{"compound": "rhombohedral CaCdC2O6(10-17) surface", "space_group": "R-3", "method": "r²SCAN", "surface energy γ [J/m2]": 0.6}
{"compound": "Sr6Sn2ON", "space_group": "Fm-3m", "method": "r²SCAN", "volume [Å^3/atom]": 28}
{"compound": "hexagonal GaCd2Pd", "space_group": "P6_3/mmc", "method": "r²SCAN", "net spin moment [μB/atom]": 0.0}
{"compound": "In2AlAs3", "space_group": "Imm2", "method": "r2SCAN+rVV10", "shear elastic modulus [GPa]": 33, "E [GPa]": 85}
{"compound": "monoclinic GeSi2S6", "space_group": "C2/c", "method": "HSE", "volume [Å^3/atom]": 23}
{"compound": "hexagonal CuLiGe(11-22) surface", "space_group": "P-6m2", "method": "r²SCAN", "work function [eV]": 4.0}
{"compound": "MgCr2Se4", "space_group": "Fd-3m", "method": "HSE", "optical birefringence at a wavelength of 193 nm based on the HSE06 electronic structure": 0.000, "index of refraction at λ = 193 nm (HSE06)": 2.01}
{"compound": "orthorhombic Cd4TeSe3", "space_group": "Pmm2", "method": "r2SCAN+rVV10", "volume [Å^3/atom]": 30}